Calculated properties

When the band of the Si-O stretch of OH bonded to Si (mixed with the motion of the slab's own bonds; bend of OH bonded to Si; the higher in wavenumber of 2 such; 5 modes per cell) at the reacting site before the step Sn-O-H* + HfCl4 → Sn-O-HfCl3* + HCl (earlier: SnCl4 binds at O-H and loses Cl as HCl, then H2O replaces the grafted group's Cl with OH, releasing HCl (three times)) on α-cristobalite SiO$_{2}$(101) surface with 4.9 single silanol groups per nm² (1.6 nm² surface cell) is calculated with r²SCAN+rVV10, the mean internuclear distance r of the bonds taking part in the stretch is 1.618 Å, the longitudinal Cartesian force constant between the bonded atoms is 28.2 eV/Å² and the contribution of the assigned motion to the band is 60 %.